| compound | space group | theory | ΔH$_{f}$ [eV per atom] |
|---|---|---|---|
| Y3N | P63/mmc | r2SCAN | -0.91 |